Simulation summary

When a Fe dopant on a Ga site in Ga2S2Te [I41md] (1 in 16) is calculated with GW (G0W0@r2SCAN), the calculated max. energy gap near EF is 2.378 eV and the calculated electronic gap between occupied and empty levels is 2.378 eV.